Ti₃Co₃Ge₂Si (space group No. 174)
functional: LAK
remark: doubtful: it includes the strain energy of another functional's geometry
ΔHf: -0.46 eV per atom

Hg2BrI (space group I4mm)
functional: HSE06@PBE
theoretical band gap: 2.57 eV